Computed values

α-cristobalite SiO2(101) with 4.9 single silanols per nm², band of the Si-O stretch of OH bonded to Si (mixed with the motion of the slab's own bonds; the higher in wavenumber of 2 such; 2 modes per cell) at the reacting site after the step O-H* + HfCl4 → O-HfCl3* + HCl, 1.6 nm² cell
functional: DFT (PBEsol)
remark: the product may have lower forms
mean length of the stretching bonds: 1.623 Å

β-Si3N4(0001) functionalized with NH2 at 6.0/nm² and NH at 6.0/nm², band of the antisymmetric N-H stretch of NH2 bonded to Hf and N (one mode per cell) at the reacting site after the step N-HfCl3* + N2H4 → N-HfCl2(NHNH2)* + HCl (earlier: HfCl4 binds at N-H and loses Cl as HCl), 1.5 nm² cell
functional: rev-vdW-DF2
remark: the product may have lower forms
mean length of the stretching bonds: 1.026 Å

amorphous InGaZnO4 with 6.9 OH/nm², band of the W-F stretch of F bonded to W (the 2nd highest in wavenumber of 3 such; one mode per cell) at the reacting site before the step O-WF5* + H2O → O-WF4(OH)* + HF (earlier: WF6 binds at O-H and loses F as HF), 1.2 nm² cell
functional: r2SCAN+rVV10
remark: one small patch, and a learned potential made the glass
mean length of the stretching bonds: 1.902 Å
Cartesian force constant between the bond's two atoms (along the bond): 18.7 eV/Å²

hydroxylated monoclinic HfO2(-111), with 2.3 terminal OH and 2.3 bridging OH per nm², band of the Mo-O stretch of O bonded to Mo (one mode per cell) at the reacting site after the step O-H* + O-MoO2Cl* → (O)2MoO2* + HCl (earlier: MoO2Cl2 binds at O-H and loses Cl as HCl), 1.3 nm² cell
functional: DFT (PBEsol)
remark: other bonds also changed, which the equation doesn't show; the product may have lower forms
mean length of the stretching bonds: 1.689 Å

bare Si(100), with buckled dimers (p(2×2)), band of the symmetric Hf-Cl stretch of Cl bonded to Hf (one mode per cell) at the reacting site after the step HfCl3* → HfCl2* + Cl* (earlier: HfCl4 dissociates at its bond to Cl), 1.2 nm² cell
functional: r2SCAN+rVV10
remark: the product may have lower forms
mean length of the stretching bonds: 2.306 Å
Cartesian force constant between the bond's two atoms (along the bond): 15.4 eV/Å²